Calculated properties

crystal  symmetry  measured  functional  calculated energy band gap [eV]
rutile ZnF2  P42/mnm  band gap = 7.0 eV  HSE06 hybrid DFT  6.19